{"compound": "Ag1 Al2 Pd1 Ta2", "space_group": "C2/m", "method": "r2SCAN meta-GGA", "mean Ag-site bond distance (CN = 6) [Å]": 2.570}